DFT results

a-InGaZnO4 cooled at a rate of 270 × 10¹² K/s, O atom (bonded to 3 In and 1 Zn; 3.78 Å from the defect) at interstitial H (charge +1; as a hydroxyl; nearest metals Zn at 2.6 Å, Zn at 2.6 Å, Zn at 2.7 Å, In at 2.9 Å and Ga at 3.1 Å) by LAK on r²SCAN geometries (remark: such values missed their lab check; a learned potential made the glass) -> ¹⁷O quadrupolar coupling constant C_Q -1.61 MHz
a-InGaO (In:Ga = 1:2), O atom (bonded to 2 In and 1 Ga; 2.62 Å from the defect) at interstitial H (charge -1; as H on metal; nearest metals In at 1.8 Å, In at 2.0 Å, Ga at 2.8 Å, In at 3.0 Å and In at 3.6 Å) by HSE06 on r²SCAN geometries (remark: such values missed their lab check; a learned potential made the glass; usually not the lowest form at this charge; includes a lasting rearrangement of the glass) -> ¹⁷O quadrupolar coupling constant C_Q 4.74 MHz
amorphous In-Ga-Zn-O (In:Ga:Zn = 5:1:6), O atom (bonded to 2 In, 1 Ga and 1 Zn at 1.89 to 2.48 Å), pristine structure from quench run 4 by LAK on r²SCAN geometries (remark: such values missed their lab check; a learned potential made the glass) -> ¹⁷O quadrupolar coupling constant C_Q -2.67 MHz
amorphous In-Zn oxide (In:Zn = 5:1), O atom (bonded to 4 In; 3.37 Å from the defect) at an O vacancy holding two H (charge +2; as one H on metal and a hydroxyl; the missing O was bonded to 3 In; nearest metals In at 2.1 Å, In at 2.1 Å, In at 2.3 Å, In at 3.4 Å and In at 3.6 Å) by LAK on r²SCAN geometries (remark: such values missed their lab check; a learned potential made the glass; includes a lasting rearrangement of the glass) -> ¹⁷O quadrupolar coupling constant C_Q -2.71 MHz